Simulation summary

r2SCAN run on cubic Pd3Cd [Pm-3m, no. 221] finished: mass density = 11.24 g cm⁻³, mean nearest-neighbor separation = 2.825 Å, cell parameter a = 3.996 Å, average nearest-neighbor distance at the 12-coordinate Cd site = 2.825 Å
HSE06+D3 run on triclinic Li4H16PN3C4O12 [P1, no. 1] finished: mass density = 1.681 g cm⁻³, mean nearest-neighbor separation = 1.239 Å, cell parameter a = 4.343 Å, lattice constant b = 8.785 Å, length of lattice vector c = 9.299 Å, average nearest-neighbor distance at the 4-coordinate N site = 1.400 Å
r2SCAN run on monoclinic MnFe3N4 [Pc, no. 7] finished: mass density = 6.179 g cm⁻³, mean nearest-neighbor separation = 1.807 Å, cell parameter a = 5.139 Å, lattice constant b = 5.985 Å, length of lattice vector c = 5.144 Å, conventional unit cell angle β = 108.9 degrees
r2SCAN run on CuCo2IO6 [R3] finished: mass density = 6.214 g cm⁻³, mean nearest-neighbor separation = 1.947 Å, cell parameter a = 5.257 Å, length of lattice vector c = 13.54 Å, average nearest-neighbor distance at the 6-coordinate Co site = 2.011 Å